{"formula": "Zn3SiP2Br4", "sg": "P-4m2, tetragonal", "xc": "r2SCAN+rVV10", "magnetic moment per atom [μ_B/atom]": 0.00}
{"formula": "AgInSi2O6", "sg": "C2/c, monoclinic", "xc": "HSE06", "computed Eg (direct) [eV]": 3.82, "computed fundamental gap including spin–orbit effects [eV]": 3.70}
{"formula": "Ag3Al5S9", "sg": "P1, triclinic", "case": "phosphorus on the sulfur site (P_S)", "xc": "r2SCAN+rVV10, against HSE06's band edges", "position of the defect's donor level below E_CBM [eV]": 2.68, "dopant acceptor ionisation energy from the valence-band edge [eV]": 1.22, "deepest defect transition level, from the nearer of the VBM and CBM [eV]": 1.22}
{"formula": "Lu5Bi3S12", "sg": "P21/m, monoclinic", "xc": "r2SCAN+rVV10", "computed Eg [eV]": 2.11}
{"formula": "Cs6TlPb5Br18(-2 1 2) surface", "sg": "P-1, triclinic", "xc": "r2SCAN+rVV10", "remark": "perhaps lowered by a distortion", "γ_surf [J/m²]": 0.24}
{"formula": "Mn3CoAs3(0 1 0) surface", "sg": "Pnma, orthorhombic", "xc": "r2SCAN", "E_vac − EF [eV]": 3.65}
{"formula": "portlandite (Ca(OH)2)", "xc": "r2SCAN+rVV10", "magnetic moment per atom [μ_B/atom]": 0.00}
{"formula": "GaZrSe", "sg": "P4/nmm, tetragonal", "xc": "r2SCAN", "bulk modulus B0 [GPa]": 107}
{"formula": "Zr33PdAu11C30(0001) surface", "sg": "P31m, trigonal", "xc": "RPBE", "RPBE-calculated hydrogen adsorption energy ΔE_H* [eV]": 0.10, "adsorption energy of OH calculated with the RPBE functional [eV]": 0.67, "DFT-RPBE adsorption energy of atomic hydrogen minus that of OH [eV]": -0.56}
{"formula": "Hf2MoC3", "sg": "P-3m1, trigonal", "case": "no spin", "xc": "r2SCAN", "formation enthalpy [eV atom⁻¹]": -0.71}
{"formula": "K3BaW4O12", "sg": "Im-3m, cubic", "xc": "r2SCAN", "remark": "the magnetic order is undecided", "highest magnetic moment on any atom [μ_B]": 0.05, "net magnetization [T]": 0.02, "absolute spin polarisation at the Fermi level [%]": 1, "energetic preference for ferromagnetism over the lowest-lying alternative ordering [meV per magnetic atom]": -1.1}
{"formula": "SrAlSi5O2N7", "sg": "P1, triclinic", "case": "chlorine interstitial (Cl_i)", "xc": "r2SCAN, against HSE06's band edges", "position of the defect's donor level below E_CBM [eV]": 3.27, "deepest defect transition level, from the nearer of the VBM and CBM [eV]": 1.79, "EA − EV [eV]": 1.79}
{"formula": "Ti2Pt2PbSn", "sg": "P-4m2", "case": "(110) surface", "xc": "r2SCAN+rVV10", "γ_surf [J/m²]": 1.99}
{"formula": "wurtzite LiF", "measured": "LiF (Fm-3m): bulk modulus 66.7 GPa (length change)", "xc": "r2SCAN", "bulk modulus B0 [GPa]": 58}
{"formula": "Ga17As15(1 1 0) surface", "sg": "I-43m, cubic", "xc": "r2SCAN", "adsorption energy of the undissociated H2 molecule with the r²SCAN meta-GGA [eV]": -0.08}
{"formula": "Mg2ZrN2", "sg": "P-3m1, trigonal", "xc": "r2SCAN+rVV10", "formation enthalpy [eV atom⁻¹]": -1.25}
{"formula": "CaCu5V2O12", "sg": "Pn-3, cubic", "xc": "r2SCAN", "bulk modulus B0 [GPa]": 204}
{"formula": "Ni11Ge2Se4", "sg": "P4mm", "xc": "r2SCAN+rVV10", "density ρ [g/cm3]": 7.96, "E_compound − E_competing phases [meV per atom]": 24, "atomization energy per atom [eV atom⁻¹]": 4.58, "density of states at the Fermi level [per eV per atom]": 0.45}
{"formula": "LuTiO3 perovskite", "xc": "r2SCAN+U", "formation enthalpy [eV atom⁻¹]": -3.56}
{"formula": "MgZrBi", "sg": "P4/nmm, tetragonal", "xc": "r2SCAN+rVV10", "magnetic moment per atom [μ_B/atom]": 0.00}
{"formula": "BiCu2SbSe2S2", "sg": "Pmn21, orthorhombic", "xc": "r2SCAN+D4", "formation enthalpy [eV atom⁻¹]": -0.31}
{"formula": "LiMg6Zn3Be3ScS14", "sg": "Pm, monoclinic", "xc": "r2SCAN", "modulus of elasticity in shear [GPa]": 36, "Young's modulus [GPa]": 94}
{"formula": "Cu2AuPS4(1 1 2) surface", "sg": "I-42m, tetragonal", "xc": "r2SCAN+rVV10", "γ_surf [J/m²]": 0.48}
{"formula": "chalcopyrite BeGeAs2", "xc": "r2SCAN", "modulus of elasticity in shear [GPa]": 58, "Young's modulus [GPa]": 140}